crystal, symmetry, system, theory, remark, result
CsAgCdSe₂, I4̄m2, -, DFT-HSE06, -, volume per atom 29.8 A^3/atom
Mn₃Fe₃Ge₂, Pmmm, superlattice with 1/1 periodicity, DFT-PBEsol, doubtful, mass per unit volume 8.889 g/cm^3; mean nearest-neighbor separation 2.432 angstrom; cell length a 3.964 angstrom; b 3.977 angstrom; lattice parameter c 5.659 angstrom; average distance d_avg from Fe to the 8 nearest atoms 2.436 angstrom
Ti₈CoIr, P4/m, superlattice with 1/1 periodicity, SCAN, doubtful: it includes the strain energy of another functional's geometry, ΔE_f -0.34 eV per atom
AgPtCu₂, P2/m, superlattice with 3/3 periodicity, DFT-r2SCAN, -, ΔE_f -0.01 eV per atom